{"compound": "α-PbO2-type TiO2 with 4 Ga for Ti and 4 Sb for Ti in 8 formula units", "system": "lowest arrangement found, stress-free", "method": "r²SCAN+rVV10", "remark": "this method missed its lab check; these methods wrongly put other TiO2 phases below rutile; the α-PbO2-type cell's phonons weren't tested", "energy relative to the rutile phase [meV per formula unit]": 39.5}
{"compound": "non-crystalline InGaZnO4 formed by cooling at 3 kelvin per picosecond", "system": "O atom (bonded to 1 In, 1 Ga and 2 Zn; 3.06 Å from the defect) at interstitial H (charge +1; as a hydroxyl; nearest metals Ga at 2.5 Å, Zn at 2.7 Å, Zn at 2.7 Å, In at 2.8 Å and Zn at 2.8 Å)", "method": "LAK on r²SCAN geometries", "remark": "such values missed their lab check; a learned potential made the glass", "quadrupole coupling C_Q of ¹⁷O [MHz]": -2.81}
{"compound": "elementary reaction Ta(NH)F3* + H* → Ta(NH)F2* + HF* on ε-TaN(10-11) with N termination", "method": "r²SCAN+rVV10//rev-vdW-DF2", "remark": "the same calculation in rev-vdW-DF2 missed its lab check; only an estimate, as no saddle converged; a reactant or product has no intact minimum", "activation barrier from the separately adsorbed reactants [eV]": 2.94}
{"compound": "an isolated pair of neutral Ga and Ge atoms", "system": "lowest electronic state found, relative to the separate atoms", "method": "scalar-relativistic r²SCAN", "remark": "not checked against measurements", "interaction energy (0.6 Å apart) [eV]": 865.6, "interaction energy (0.7 Å apart) [eV]": 505.8, "interaction energy (0.8 Å apart) [eV]": 295.9, "interaction energy (0.9 Å apart) [eV]": 170.9, "interaction energy (1 Å apart) [eV]": 102.1, "interaction energy (1.1 Å apart) [eV]": 62.68}
{"compound": "GeH2 adsorbed on hydroxylated α-Al2O3(0001) with 15.3 × 10¹⁴ bridging OH per cm²", "system": "molecularly adsorbed at 0.73 per nm²", "method": "rev-vdW-DF2//r²SCAN+rVV10", "remark": "not checked against measurements", "adsorption energy (negative if bound) [eV]": -1.49}
{"compound": "N_O in amorphous In-Ga oxide (In:Ga = 1:5)", "system": "at an O site with original Ga–O bond lengths of 1.80, 1.85 and 1.95 Å, EF at the CBM, referenced to ½N2 and ½O2", "method": "HISS", "remark": "a learned potential made the glass; not checked against measurements, and a related check on crystals missed; a single hole may be bound too weakly; one site in one model", "formation energy (charge 0) [eV]": 4.87}
{"compound": "Mo", "space_group": "Im-3m, no. 229", "system": "under [111] uniaxial tensile stress", "method": "r2SCAN", "transverse strain (along [1-10], at 15% tensile strain) [%]": -4.3, "transverse strain (along [1-10], at 17.5% tensile strain) [%]": -4.8, "transverse strain (along [1-10], at 20% tensile strain) [%]": -5.4}
{"compound": "gas-phase reaction AlH2(tBu) → AlH + isobutane", "method": "transition-state theory on ωB97M(2)//PBE0-D3(BJ)", "remark": "not checked against measurements", "log10 of the high-pressure rate constant in s⁻¹ (200 °C)": -14.2, "log10 of the high-pressure rate constant in s⁻¹ (300 °C)": -9.5, "log10 of the high-pressure rate constant in s⁻¹ (400 °C)": -6.1}